Relaxed structures from a DFT study of Hf on In's site near the interface of amorphous HfO2 on amorphous In2O3

They can include metastable forms and reference structures, such as a clean host or a free molecule. Learned potentials proposed many of the starting structures, and made any amorphous part.

A periodic cell (Hf41In51O158, charge +1), relaxed in r2SCAN:
250
Lattice="11 0 0 0 11 0 0 0 26.2338" pbc="T T T"
O 10.895 9.503 0.005
Hf 7.709 8.173 0.189
O 5.858 9.501 0.235
Hf 5.52 5.525 0.299
O 9.521 7.165 0.254
O 10.984 4.606 0.443
O 3.857 6.519 0.54
In 9.848 0.242 0.63
O 1.081 0.851 0.564
In 1.791 5.74 0.629
O 7.739 0.889 0.752
O 2.721 3.715 0.989
O 2.809 9.696 1.117
In 5.728 0.376 1.372
In 0.777 2.924 1.405
In 4.346 8.337 1.472
O 3.783 1.304 1.58
O 6.474 7.269 1.675
O 8.654 9.346 1.66
O 9.918 2.006 1.871
In 10.683 8.327 1.885
In 7.935 2.864 2.038
O 5.547 4.641 2.075
O 1.476 7.288 2.127
In 2.136 0.171 2.444
O 6.091 2.045 2.642
In 4.17 3.088 2.702
O 1.035 4.787 2.927
O 0.177 10.215 3.034
O 8.229 4.707 3.077
O 5.554 10.144 3.169
O 1.389 1.974 3.287
In 7.403 9.128 3.274
In 6.459 5.921 3.447
O 4.211 7.499 3.439
In 10.147 5.322 3.618
O 9.947 7.43 3.71
In 2.331 6.446 3.832
In 10.301 1.425 3.883
O 8.254 1.958 4.081
O 3.498 4.503 4.2
In 6.315 0.944 4.544
O 7.059 7.57 4.515
O 2.652 10.566 4.514
O 4.334 1.974 4.655
O 10.417 3.413 4.718
In 1.56 3.611 4.697
In 4.204 9.043 4.884
O 7.814 10.39 4.884
In 0.765 9.592 4.976
O 2.191 8.059 5.337
O 6.418 4.983 5.417
In 8.307 3.564 5.487
O 1.271 5.581 5.631
In 8.868 7.48 5.597
O 10.705 0.463 5.676
O 9.248 5.468 5.744
In 4.803 3.69 5.814
In 3.181 0.854 6.171
O 6.707 2.346 6.22
O 5.062 10.656 6.179
O 10.267 8.892 6.338
O 1.814 2.555 6.479
In 8.922 10.6 6.576
O 4.583 7.885 6.675
In 2.637 6.759 7.047
In 10.758 4.973 7.13
In 6.011 6.304 7.146
O 4.181 5.17 7.248
O 7.572 7.826 7.204
O 9.66 3.07 7.415
O 4.214 2.325 7.462
In 0.315 1.525 7.55
O 1.871 10.898 7.696
In 5.97 1.31 7.858
In 5.677 9.288 7.929
O 7.375 10.721 8.048
O 1.618 5.112 8.196
O 10.207 6.698 8.293
In 0.08 8.962 8.341
O 10.096 10.978 8.34
In 2.962 3.602 8.515
O 7.304 5.109 8.592
O 1.76 7.845 8.681
O 4.646 10.892 9.027
In 8.25 7.103 9.101
O 5.934 7.584 9.136
In 8.67 3.409 9.302
O 1.488 2.186 9.362
O 6.649 2.313 9.582
In 2.527 0.296 9.697
O 9.507 8.824 9.745
O 10.408 4.457 9.796
In 0.784 6.141 9.789
In 8.608 10.76 9.956
O 4.027 4.141 10.197
In 6.024 4.428 10.166
O 9.416 1.744 10.602
In 5.604 0.705 10.838
O 6.735 9.931 10.8
In 0.367 3.067 10.996
O 1.169 10.349 11.135
O 7.925 7.213 11.198
In 5.719 7.957 11.199
O 3.645 1.041 11.323
O 7.836 4.184 11.251
O 3.575 7.437 11.256
O 1.639 4.854 11.483
O 0.462 7.241 11.499
O 5.746 5.845 11.732
In 9.637 8.231 11.859
In 3.67 5.41 11.963
In 2.027 8.591 11.95
O 9.105 10.29 12.075
In 8.31 2.518 12.381
O 6.757 1.124 12.474
O 1.078 1.806 12.569
In 7.708 5.745 12.749
Hf 10.865 0.058 12.797
O 10.218 3.723 12.795
In 3.156 2.171 12.987
In 0.233 5.532 13.018
O 4.469 3.7 13.105
O 5.866 8.683 13.205
In 7.278 10.234 13.274
O 9.502 6.766 13.422
O 0.133 9.134 13.379
O 3.15 9.033 13.617
O 9.464 1.442 13.79
O 7.268 3.501 14.106
O 1.545 4.028 14.231
O 4.011 6.069 14.163
Hf 0.161 2.615 14.523
O 3.742 1.008 14.588
O 6.742 6.025 14.569
O 0.601 0.498 14.672
O 0.839 6.55 14.734
Hf 4.572 8.062 14.744
Hf 5.416 4.334 14.801
O 8.668 9.167 14.768
In 2.336 10.434 14.89
O 6.973 0.385 15.139
Hf 10.483 8.107 15.159
Hf 2.433 5.522 15.521
Hf 7.987 2.233 15.562
O 9.739 3.598 15.601
O 1.242 8.887 15.776
O 3.608 3.866 15.907
O 6.162 8.406 15.908
O 3.928 9.766 16.126
Hf 4.979 0.639 16.207
O 5.947 2.631 16.207
O 9.31 6.538 16.272
O 3.357 7.184 16.342
Hf 7.221 6.854 16.429
O 9.237 0.878 16.495
O 0.971 2.252 16.493
Hf 8.139 10.116 16.5
O 5.741 5.378 16.691
O 10.125 9.493 16.94
Hf 9.45 4.734 17.247
O 1.694 5.014 17.332
O 8.067 3.242 17.408
Hf 2.322 8.524 17.424
Hf 0.082 0.729 17.485
O 6.313 10.751 17.471
O 3.704 1.191 17.622
Hf 2.584 3.107 17.615
O 7.913 8.391 17.755
O 1.588 10.431 17.893
Hf 6.274 4.006 17.982
O 0.684 7.497 18.126
O 7.701 5.619 18.223
O 4.412 3.479 18.515
O 10.615 4.444 18.783
Hf 9.956 8.625 18.82
O 8.512 10.419 18.813
O 1.508 1.688 18.945
O 10.095 1.574 19.046
Hf 6.606 9.688 19.12
O 3.217 9.057 19.235
Hf 2.964 0.166 19.381
Hf 1.216 5.829 19.363
O 5.874 7.851 19.382
O 3.153 6.299 19.527
O 2.152 3.904 19.614
O 9.088 7.194 19.902
O 5.01 10.753 19.887
Hf 0.266 2.942 20.144
O 6.162 4.471 20.055
Hf 7.177 6.402 20.199
O 10.536 9.91 20.239
Hf 8.954 0.608 20.447
Hf 4.113 3.679 20.497
Hf 4.056 7.654 20.522
O 7.232 1.806 20.592
O 0.534 7.423 20.646
O 3.69 1.717 20.77
O 7.219 10.245 21.049
O 0.313 4.917 21.174
O 1.956 10.755 21.209
O 9.609 2.489 21.345
O 8.45 5.138 21.294
Hf 5.648 0.787 21.534
O 5.513 6.629 21.514
Hf 0.883 9.096 21.732
Hf 7.474 3.491 21.834
Hf 9.92 6.538 21.839
O 1.115 2.474 21.996
O 3.22 4.728 21.959
O 7.823 7.602 21.98
O 5.396 2.863 22.131
O 2.813 8.044 22.054
O 9.353 0.121 22.38
O 10.039 8.529 22.632
O 4.279 10.928 22.717
Hf 2.495 1.066 22.822
Hf 8.065 9.559 22.879
Hf 1.341 4.453 23.023
O 6.495 4.771 23.214
O 0.646 6.454 23.221
Hf 10.256 1.787 23.294
Hf 6.544 6.788 23.383
O 6.803 0.319 23.5
O 8.237 2.764 23.506
Hf 4.464 4.405 23.596
O 6.191 8.821 23.644
O 0.839 0.595 23.825
O 3.018 2.829 23.805
O 1.183 9.032 23.821
O 9.19 6.293 23.89
O 10.778 3.661 24.016
O 4.613 6.432 24.002
Hf 2.657 7.311 24.029
O 2.531 5.235 24.487
Hf 5.056 10.308 24.529
Hf 10.491 7.878 24.682
O 8.608 9.03 24.794
O 3.165 0.439 24.862
O 3.547 8.926 24.909
O 9.381 1.112 25.02
Hf 7.46 1.777 25.103
In 9.417 4.767 25.334
O 6.904 6.558 25.446
O 4.983 3.902 25.503
O 5.506 1.149 25.566
O 1.29 7.369 25.613
Hf 1.807 10.099 25.557
In 3.554 2.264 25.867
O 7.875 3.586 26.18

A periodic cell (Hf41In51O158, charge +1), relaxed in r2SCAN:
250
Lattice="11 0 0 0 11 0 0 0 26.2338" pbc="T T T"
O 10.875 9.504 0
Hf 7.717 8.141 0.196
Hf 5.633 5.45 0.298
O 9.523 7.168 0.274
O 5.824 9.481 0.278
O 10.957 4.582 0.406
In 1.816 5.667 0.493
O 3.921 6.404 0.504
O 1.034 0.843 0.587
In 9.813 0.239 0.662
O 7.701 0.906 0.767
O 2.688 3.675 0.992
O 2.764 9.675 1.127
In 4.282 8.271 1.329
In 5.693 0.354 1.405
In 0.723 2.912 1.408
O 3.748 1.282 1.605
O 6.505 7.165 1.594
O 8.663 9.379 1.636
O 9.869 2.007 1.932
In 10.742 8.319 1.856
In 7.883 2.88 2.035
O 1.519 7.197 2.022
O 5.598 4.593 2.092
In 2.093 0.157 2.458
O 6.075 2.015 2.672
In 4.188 3.079 2.678
O 0.951 4.709 2.897
O 0.195 10.155 3.049
O 8.177 4.706 3.164
O 1.307 1.943 3.308
In 7.485 9.261 3.294
O 5.595 10.193 3.251
In 6.302 6.053 3.438
O 4.301 7.473 3.357
In 10.12 5.366 3.568
In 2.371 6.429 3.722
O 10.03 7.469 3.702
In 10.246 1.487 3.976
O 8.218 2.025 4.102
O 3.497 4.534 4.123
O 7.125 7.649 4.44
O 2.653 10.584 4.523
In 6.31 0.965 4.609
In 1.6 3.586 4.621
O 4.304 2.027 4.657
In 4.235 9.072 4.806
O 10.415 3.474 4.907
O 7.911 10.47 4.922
In 0.763 9.584 5.012
O 2.238 8.055 5.188
In 8.115 3.757 5.298
O 6.312 5.104 5.393
O 1.313 5.605 5.5
In 8.9 7.58 5.568
O 10.702 0.484 5.725
O 9.19 5.558 5.67
In 4.761 3.726 5.82
O 5.082 10.705 6.144
In 3.2 0.881 6.159
O 6.67 2.467 6.233
O 1.834 2.585 6.442
O 10.337 8.891 6.464
O 4.567 7.951 6.63
In 8.969 10.569 6.676
In 10.803 4.842 6.796
In 2.605 6.763 6.902
O 7.55 7.932 7.13
O 4.103 5.22 7.191
In 5.94 6.369 7.183
O 4.217 2.351 7.489
In 0.318 1.615 7.563
O 9.818 3.17 7.695
O 1.858 10.927 7.652
In 6.04 1.438 7.947
In 5.668 9.386 7.888
O 1.498 5.041 8.094
O 7.384 10.78 8.064
O 10.069 0.137 8.44
O 9.841 6.106 8.415
O 1.579 7.744 8.426
In 2.948 3.659 8.513
O 7.164 5.16 8.586
In 0.418 9.432 8.557
In 8.169 7.317 9.033
O 4.665 10.953 9.002
O 5.921 7.652 9.073
In 8.999 4.263 9.28
O 1.524 2.186 9.353
In 0.654 6.211 9.557
In 2.685 0.388 9.652
O 9.646 8.796 9.662
O 6.563 2.205 9.791
O 4.069 4.294 10.087
In 8.595 10.718 10.058
In 6.081 4.267 10.194
O 10.669 4.562 10.472
O 1.366 9.984 10.476
O 6.672 9.886 10.683
In 5.554 0.664 10.952
In 0.448 2.757 11.115
O 7.994 7.184 11.13
O 9.77 1.275 11.17
O 7.985 4.148 11.195
In 5.747 7.913 11.172
O 3.641 7.37 11.251
O 3.604 1.13 11.397
O 0.644 7.043 11.437
O 5.849 5.786 11.702
In 9.783 8.117 11.741
O 1.968 4.24 11.874
In 2.078 8.571 11.859
In 3.766 5.365 11.956
O 8.959 10.018 12.148
In 8.329 2.472 12.388
O 6.846 1.004 12.497
O 1.042 1.472 12.729
In 7.756 5.725 12.719
In 0.317 5.306 12.814
Hf 10.523 0.083 12.992
O 10.258 3.525 12.951
In 3.025 2.375 13.062
O 4.62 3.656 13.103
O 5.844 8.619 13.185
O 0.201 9.13 13.182
O 9.603 6.682 13.321
In 7.245 10.13 13.399
O 3.122 9.059 13.56
O 9.28 1.362 13.985
O 7.303 3.474 14.076
O 4.057 6.038 14.165
O 1.608 3.793 14.393
O 0.912 6.397 14.522
O 3.623 1.037 14.609
O 6.864 5.984 14.567
Hf 0.128 2.531 14.676
Hf 4.508 8.063 14.734
Hf 5.472 4.326 14.79
In 2.214 10.435 14.807
O 0.391 0.398 14.918
O 8.77 9.126 14.866
Hf 10.495 7.875 14.973
O 6.933 0.326 15.189
Hf 2.459 5.453 15.502
Hf 7.943 2.21 15.589
O 9.707 3.568 15.666
O 1.121 8.78 15.699
O 3.661 3.862 15.94
O 6.12 8.367 15.871
O 3.841 9.75 16.054
Hf 4.919 0.614 16.174
O 5.93 2.62 16.188
O 9.367 6.514 16.231
O 3.312 7.171 16.302
Hf 7.238 6.87 16.408
O 9.156 0.927 16.605
O 0.946 2.251 16.597
Hf 8.175 10.13 16.587
O 5.753 5.413 16.677
O 10.174 9.701 17.171
Hf 9.421 4.719 17.276
O 1.7 5.007 17.323
O 8.019 3.251 17.447
Hf 2.269 8.53 17.351
Hf 0.045 0.662 17.516
O 6.239 10.679 17.47
O 3.713 1.187 17.638
Hf 2.578 3.077 17.622
O 7.969 8.38 17.737
O 1.658 10.443 17.802
Hf 6.242 4.032 17.976
O 0.676 7.474 18.116
O 7.699 5.642 18.218
O 4.404 3.468 18.531
O 10.607 4.428 18.791
Hf 9.997 8.602 18.869
O 8.407 10.433 18.886
O 1.491 1.627 19.003
O 10.065 1.553 19.09
Hf 6.549 9.681 19.14
O 3.177 9.009 19.186
Hf 1.212 5.804 19.342
O 5.858 7.821 19.343
Hf 2.941 0.138 19.365
O 2.126 3.867 19.606
O 3.157 6.221 19.562
O 9.057 7.186 19.931
O 4.959 10.718 19.919
Hf 0.243 2.913 20.147
O 6.153 4.474 20.056
Hf 7.162 6.396 20.194
O 10.535 9.925 20.256
Hf 8.904 0.618 20.473
Hf 4.094 3.682 20.5
Hf 4.03 7.641 20.481
O 7.195 1.812 20.625
O 0.498 7.434 20.603
O 3.69 1.713 20.772
O 7.145 10.25 21.105
O 0.301 4.912 21.171
O 1.962 10.736 21.22
O 8.431 5.136 21.309
O 9.575 2.499 21.378
Hf 5.606 0.791 21.538
O 5.489 6.637 21.487
Hf 0.874 9.088 21.725
Hf 9.909 6.53 21.831
Hf 7.454 3.498 21.856
O 1.092 2.459 22.001
O 3.191 4.713 21.973
O 7.797 7.604 22.003
O 2.802 8.051 22.023
O 5.369 2.876 22.153
O 9.318 0.12 22.405
O 10.026 8.523 22.63
O 4.264 10.937 22.749
Hf 2.466 1.056 22.826
Hf 8.043 9.552 22.892
Hf 1.325 4.444 23.007
O 6.467 4.787 23.219
O 0.684 6.472 23.174
Hf 10.23 1.783 23.312
Hf 6.467 6.812 23.355
O 6.791 0.332 23.567
O 8.213 2.8 23.553
Hf 4.444 4.387 23.6
O 6.16 8.837 23.665
O 0.812 0.595 23.841
O 2.993 2.816 23.811
O 1.179 9.043 23.808
O 9.254 6.278 23.896
O 4.55 6.432 23.939
O 10.767 3.656 24.006
Hf 2.631 7.31 23.989
O 2.492 5.224 24.511
Hf 5.031 10.312 24.551
Hf 10.479 7.875 24.671
O 8.598 9.017 24.798
O 3.134 0.425 24.877
O 3.531 8.9 24.941
O 9.357 1.144 25.06
Hf 7.418 1.764 25.111
In 9.384 4.729 25.303
O 6.912 6.559 25.384
O 4.971 3.866 25.497
O 5.466 1.134 25.608
O 1.279 7.374 25.591
Hf 1.775 10.088 25.554
In 3.525 2.245 25.872
O 7.785 3.651 26.211

A periodic cell (Hf41In51O158, charge +1), relaxed in HSE06:
250
Lattice="11 0 0 0 11 0 0 0 26.2338" pbc="T T T"
O 10.868 9.505 0.018
Hf 7.715 8.131 0.227
Hf 5.59 5.491 0.308
O 9.515 7.186 0.313
O 5.781 9.481 0.31
O 10.958 4.548 0.396
In 1.792 5.649 0.506
O 3.882 6.433 0.506
O 1.013 0.852 0.599
In 9.805 0.233 0.677
O 7.698 0.889 0.777
O 2.675 3.668 0.995
O 2.728 9.695 1.129
In 4.226 8.292 1.332
In 5.684 0.365 1.418
In 0.713 2.901 1.421
O 3.744 1.296 1.621
O 6.489 7.136 1.582
O 8.639 9.38 1.665
In 10.745 8.31 1.87
O 9.862 1.984 1.959
In 7.891 2.869 2.037
O 1.507 7.169 2.031
O 5.567 4.621 2.098
In 2.074 0.167 2.462
O 6.078 2.034 2.666
In 4.19 3.094 2.679
O 0.922 4.69 2.897
O 0.218 10.115 3.052
O 8.178 4.705 3.161
O 1.287 1.942 3.319
In 7.478 9.318 3.326
O 5.602 10.24 3.276
In 6.341 6.059 3.423
O 4.274 7.537 3.353
In 10.117 5.359 3.577
In 2.369 6.449 3.733
O 10.046 7.44 3.706
In 10.233 1.535 4.011
O 8.208 2.061 4.117
O 3.473 4.549 4.117
O 7.168 7.657 4.4
O 2.641 10.602 4.538
In 6.296 1.004 4.615
In 1.594 3.598 4.614
O 4.306 2.069 4.66
In 4.212 9.104 4.815
O 10.414 3.494 4.923
O 7.888 10.518 4.943
In 0.759 9.599 5.015
O 2.228 8.066 5.2
In 8.082 3.789 5.287
O 6.295 5.135 5.382
O 1.311 5.611 5.504
In 8.912 7.569 5.558
O 10.686 0.495 5.725
O 9.184 5.551 5.683
In 4.744 3.765 5.817
O 5.057 10.744 6.148
In 3.191 0.914 6.155
O 6.652 2.505 6.233
O 1.812 2.58 6.421
O 10.317 8.909 6.435
O 4.572 7.995 6.631
In 8.966 10.576 6.678
In 10.804 4.837 6.796
In 2.593 6.781 6.899
O 7.561 7.911 7.114
O 4.103 5.267 7.179
In 5.934 6.407 7.181
O 4.203 2.395 7.478
In 0.321 1.62 7.573
O 9.849 3.184 7.731
O 1.855 10.954 7.668
In 6.022 1.463 7.933
In 5.655 9.426 7.89
O 7.373 10.805 8.046
O 1.501 5.05 8.094
O 10.067 0.139 8.435
O 9.836 6.112 8.417
O 1.545 7.748 8.404
In 2.95 3.682 8.528
O 7.162 5.188 8.595
In 0.427 9.455 8.57
In 8.172 7.335 9.02
O 4.662 10.987 8.995
O 5.933 7.701 9.065
In 8.996 4.285 9.281
O 1.538 2.204 9.359
In 0.642 6.213 9.545
In 2.693 0.413 9.661
O 9.644 8.816 9.656
O 6.534 2.234 9.767
O 4.081 4.321 10.077
In 8.594 10.725 10.059
In 6.085 4.288 10.186
O 10.662 4.568 10.466
O 1.404 9.985 10.463
O 6.673 9.919 10.662
In 5.571 0.694 10.941
In 0.46 2.783 11.115
O 7.996 7.206 11.111
O 9.772 1.281 11.165
O 7.982 4.154 11.198
In 5.747 7.935 11.163
O 3.653 7.381 11.262
O 3.628 1.144 11.396
O 0.634 7.065 11.407
O 5.852 5.805 11.684
In 9.781 8.134 11.726
In 2.08 8.567 11.847
O 1.958 4.3 11.856
In 3.772 5.371 11.95
O 8.954 10.021 12.157
In 8.345 2.486 12.396
O 6.873 1.012 12.475
O 1.058 1.49 12.693
In 7.75 5.755 12.691
In 0.313 5.321 12.787
O 10.275 3.537 12.95
Hf 10.535 0.098 12.963
In 3.042 2.356 13.078
O 4.604 3.664 13.098
O 5.843 8.651 13.171
O 0.193 9.133 13.157
O 9.604 6.687 13.287
In 7.246 10.149 13.398
O 3.104 9.056 13.551
O 9.3 1.369 13.976
O 7.295 3.444 14.081
O 4.064 6.036 14.162
O 1.643 3.76 14.382
O 6.884 5.963 14.545
O 0.908 6.371 14.506
O 3.636 1.016 14.609
Hf 0.141 2.53 14.671
Hf 4.496 8.058 14.722
Hf 5.484 4.319 14.782
In 2.218 10.422 14.806
O 0.42 0.403 14.862
Hf 10.495 7.855 14.943
O 8.775 9.099 14.897
O 6.953 0.316 15.19
Hf 2.465 5.438 15.488
Hf 7.955 2.203 15.589
O 9.715 3.557 15.67
O 1.096 8.779 15.697
O 3.677 3.864 15.945
O 6.099 8.331 15.86
O 3.83 9.741 16.051
Hf 4.924 0.607 16.18
O 5.938 2.604 16.194
O 9.372 6.496 16.218
O 3.286 7.174 16.277
Hf 7.249 6.867 16.392
O 9.177 0.927 16.602
O 0.955 2.233 16.593
Hf 8.2 10.129 16.601
O 5.776 5.399 16.654
O 10.182 9.724 17.225
Hf 9.421 4.711 17.274
O 1.708 4.996 17.314
Hf 2.26 8.533 17.344
O 8.018 3.25 17.441
Hf 0.049 0.667 17.545
O 6.246 10.661 17.462
O 3.717 1.177 17.64
Hf 2.583 3.072 17.619
O 7.97 8.376 17.732
O 1.66 10.44 17.818
Hf 6.242 4.027 17.968
O 0.676 7.47 18.122
O 7.696 5.637 18.212
O 4.407 3.459 18.536
O 10.612 4.421 18.784
Hf 10.004 8.592 18.897
O 8.396 10.431 18.901
O 1.496 1.627 19.006
O 10.07 1.545 19.111
Hf 6.546 9.676 19.141
O 3.187 9.007 19.174
Hf 1.21 5.797 19.336
Hf 2.944 0.132 19.372
O 5.858 7.821 19.363
O 2.13 3.865 19.601
O 3.143 6.233 19.566
O 4.965 10.714 19.927
O 9.029 7.195 19.951
O 6.152 4.467 20.052
Hf 0.247 2.911 20.154
Hf 7.152 6.387 20.207
O 10.524 9.922 20.282
Hf 8.907 0.603 20.492
Hf 4.097 3.668 20.502
Hf 4.02 7.645 20.487
O 0.464 7.438 20.595
O 7.201 1.804 20.656
O 3.693 1.7 20.784
O 7.145 10.24 21.115
O 0.299 4.905 21.163
O 1.962 10.721 21.228
O 8.426 5.128 21.317
O 9.59 2.473 21.393
O 5.475 6.637 21.491
Hf 5.613 0.778 21.55
Hf 0.864 9.078 21.744
Hf 9.9 6.526 21.845
Hf 7.444 3.496 21.875
O 1.102 2.455 22.002
O 3.193 4.695 21.972
O 7.79 7.581 22.04
O 2.784 8.051 22.026
O 5.369 2.872 22.153
O 9.309 0.104 22.424
O 10.014 8.505 22.649
Hf 2.476 1.06 22.823
O 4.264 10.942 22.764
Hf 8.029 9.541 22.911
Hf 1.326 4.439 22.997
O 0.7 6.47 23.144
O 6.45 4.79 23.218
Hf 10.232 1.764 23.32
Hf 6.429 6.817 23.368
O 6.782 0.321 23.581
O 8.213 2.789 23.564
Hf 4.431 4.381 23.61
O 6.141 8.841 23.67
O 0.825 0.583 23.84
O 3.001 2.81 23.82
O 1.153 9.027 23.831
O 9.296 6.248 23.932
O 10.776 3.634 23.996
O 4.524 6.429 23.951
Hf 2.601 7.304 24.001
O 2.483 5.213 24.501
Hf 5.015 10.311 24.569
Hf 10.461 7.866 24.695
O 8.578 8.994 24.813
O 3.135 0.443 24.892
O 3.495 8.916 24.943
O 9.362 1.127 25.07
Hf 7.425 1.746 25.126
In 9.4 4.674 25.29
O 6.891 6.566 25.386
O 4.967 3.88 25.509
Hf 1.754 10.12 25.548
O 5.469 1.133 25.623
O 1.247 7.327 25.593
In 3.536 2.255 25.884
O 7.828 3.607 26.218

A periodic cell (Hf41In51O158, charge +1), relaxed in HSE06:
250
Lattice="11 0 0 0 11 0 0 0 26.2338" pbc="T T T"
O 10.869 9.494 0.007
Hf 7.72 8.118 0.225
Hf 5.548 5.51 0.298
O 9.518 7.179 0.307
O 5.783 9.477 0.29
O 10.959 4.537 0.381
In 1.777 5.648 0.531
O 3.848 6.452 0.505
O 1.014 0.85 0.585
In 9.813 0.226 0.668
O 7.705 0.871 0.763
O 2.675 3.663 0.992
O 2.727 9.697 1.115
In 4.229 8.303 1.342
In 5.688 0.365 1.398
In 0.712 2.897 1.418
O 3.747 1.292 1.605
O 6.462 7.148 1.573
O 8.634 9.369 1.663
In 10.739 8.312 1.869
O 9.861 1.975 1.951
In 7.893 2.865 2.026
O 1.497 7.178 2.041
O 5.543 4.636 2.086
In 2.072 0.167 2.451
O 6.072 2.04 2.641
In 4.179 3.098 2.676
O 0.911 4.7 2.888
O 0.216 10.118 3.042
O 8.167 4.704 3.146
O 1.29 1.948 3.312
In 7.472 9.324 3.325
O 5.597 10.248 3.265
In 6.34 6.056 3.415
O 4.261 7.542 3.354
In 10.104 5.364 3.586
In 2.355 6.455 3.744
O 10.029 7.446 3.699
In 10.229 1.538 4.004
O 8.195 2.054 4.109
O 3.453 4.553 4.123
O 7.153 7.662 4.395
O 2.641 10.602 4.527
In 6.287 1.017 4.605
In 1.562 3.613 4.62
O 4.309 2.079 4.654
In 4.204 9.102 4.814
O 10.385 3.498 4.901
In 0.755 9.602 5.008
O 7.858 10.511 4.962
O 2.224 8.065 5.209
In 8.08 3.789 5.288
O 6.287 5.14 5.375
O 1.277 5.612 5.519
In 8.898 7.579 5.553
O 10.683 0.494 5.713
O 9.171 5.562 5.676
In 4.723 3.787 5.818
In 3.176 0.928 6.141
O 6.637 2.518 6.225
O 5.048 10.762 6.154
O 1.799 2.577 6.404
O 10.313 8.91 6.42
O 4.585 8.007 6.625
In 8.971 10.577 6.673
In 10.761 4.868 6.845
In 2.585 6.766 6.906
O 7.573 7.921 7.13
O 4.114 5.288 7.195
In 5.954 6.426 7.178
O 4.172 2.42 7.48
In 0.324 1.643 7.577
O 9.842 3.184 7.714
O 1.868 10.973 7.664
In 5.658 9.47 7.849
In 6.005 1.521 7.939
O 1.494 5.045 8.118
O 7.382 10.869 8.069
O 10.099 0.139 8.41
O 1.525 7.733 8.389
O 9.819 6.026 8.479
In 2.941 3.693 8.578
O 7.186 5.249 8.615
In 0.435 9.449 8.57
O 4.696 0.035 9.038
In 8.196 7.293 9.042
O 5.948 7.814 9.081
O 1.512 2.211 9.404
In 9.032 4.052 9.444
In 0.616 6.227 9.561
O 9.648 8.828 9.623
In 2.697 0.428 9.655
O 6.46 2.38 9.745
In 8.612 10.938 9.981
O 4.058 4.382 10.112
In 6.074 4.439 10.192
O 1.456 9.963 10.42
O 9.382 1.97 10.619
O 10.7 4.623 10.582
O 6.704 10.101 10.872
In 5.533 0.884 10.959
O 7.952 7.404 11.149
In 5.689 8.039 11.139
In 0.394 2.743 11.178
O 3.612 7.413 11.23
O 7.924 4.357 11.299
O 3.557 1.205 11.428
O 0.62 7.112 11.427
O 5.799 5.934 11.686
In 9.792 8.262 11.707
In 2.087 8.609 11.865
O 1.959 4.228 11.957
In 3.746 5.417 11.979
O 9.171 10.327 11.951
In 8.335 2.651 12.438
O 6.826 1.228 12.502
In 7.677 5.985 12.712
O 0.794 1.359 12.82
In 0.246 5.4 12.776
O 10.273 3.589 13.022
In 2.99 2.444 13.089
O 4.619 3.699 13.114
In 7.214 10.288 13.147
O 5.886 8.68 13.152
O 9.562 6.835 13.316
O 0.287 9.068 13.26
O 3.189 9.072 13.548
Hf 10.4 10.892 13.46
O 9.242 1.453 14.034
O 4.003 6.094 14.142
O 7.287 3.457 14.217
O 1.668 3.741 14.436
O 8.964 9.526 14.526
O 3.603 1.062 14.608
O 6.749 6.01 14.556
O 0.819 6.333 14.614
Hf 0.132 2.572 14.682
Hf 4.589 8.096 14.712
Hf 5.482 4.3 14.808
In 2.293 10.424 14.819
O 6.896 0.302 15.129
Hf 10.522 7.931 15.068
O 0.459 0.412 15.195
Hf 2.477 5.478 15.503
Hf 7.944 2.15 15.646
O 9.693 3.523 15.724
O 6.347 8.436 15.741
O 1.249 8.761 15.679
O 3.684 3.885 15.963
O 3.935 9.734 16.032
Hf 4.936 0.618 16.169
O 9.241 6.454 16.214
O 5.928 2.57 16.26
O 3.396 7.177 16.319
Hf 8.083 10.008 16.45
Hf 7.2 6.797 16.454
O 9.152 0.752 16.608
O 0.914 2.364 16.663
O 5.767 5.343 16.71
O 9.995 9.165 16.826
Hf 9.399 4.68 17.311
O 1.763 5.03 17.346
Hf 2.284 8.475 17.385
Hf 0.102 0.73 17.459
O 8.037 3.182 17.512
O 6.278 10.696 17.461
O 3.665 1.128 17.615
Hf 2.606 3.103 17.634
O 7.809 8.324 17.777
O 1.52 10.358 17.866
Hf 6.256 3.961 18.015
O 0.685 7.443 18.12
O 7.686 5.58 18.26
O 4.428 3.38 18.568
O 10.635 4.416 18.786
Hf 9.918 8.566 18.802
O 8.521 10.321 18.802
O 1.516 1.621 18.987
O 10.087 1.536 19.06
Hf 6.59 9.65 19.109
O 3.199 9.017 19.178
Hf 2.944 0.119 19.374
Hf 1.227 5.788 19.359
O 5.848 7.823 19.401
O 2.154 3.859 19.616
O 3.154 6.259 19.556
O 9.06 7.164 19.914
O 4.987 10.692 19.912
Hf 0.261 2.889 20.143
O 6.145 4.438 20.085
Hf 7.153 6.372 20.228
O 10.526 9.857 20.227
Hf 8.959 0.549 20.437
Hf 4.11 3.622 20.529
Hf 4.032 7.647 20.51
O 7.229 1.76 20.62
O 0.508 7.374 20.633
O 3.688 1.657 20.795
O 7.215 10.208 21.046
O 0.306 4.861 21.177
O 1.951 10.7 21.219
O 8.44 5.095 21.297
O 9.613 2.421 21.362
Hf 5.644 0.737 21.537
O 5.475 6.615 21.51
Hf 0.854 9.05 21.721
Hf 7.457 3.456 21.848
Hf 9.921 6.486 21.839
O 1.116 2.423 21.993
O 3.211 4.678 21.976
O 7.801 7.545 22.011
O 2.788 8.033 22.045
O 5.389 2.817 22.147
O 9.346 0.061 22.379
O 10.018 8.47 22.634
O 4.275 10.905 22.742
Hf 2.495 1.03 22.812
Hf 8.049 9.513 22.884
Hf 1.339 4.403 23.006
O 6.461 4.756 23.2
O 0.685 6.422 23.174
Hf 10.246 1.724 23.297
Hf 6.461 6.783 23.377
O 6.797 0.285 23.526
O 8.231 2.75 23.534
Hf 4.443 4.364 23.618
O 6.151 8.812 23.636
O 0.841 0.553 23.835
O 3.007 2.791 23.812
O 1.145 8.996 23.823
O 9.272 6.222 23.917
O 10.784 3.591 23.99
O 4.556 6.402 23.99
Hf 2.608 7.281 24.011
O 2.501 5.192 24.497
Hf 5.023 10.281 24.55
Hf 10.465 7.837 24.688
O 8.574 8.961 24.79
O 3.15 0.424 24.877
O 3.497 8.902 24.93
O 9.364 1.071 25.037
Hf 7.441 1.72 25.107
In 9.407 4.642 25.267
O 6.902 6.541 25.396
O 4.97 3.868 25.518
Hf 1.752 10.109 25.528
O 5.485 1.111 25.586
O 1.249 7.311 25.594
In 3.537 2.239 25.877
O 7.859 3.554 26.19
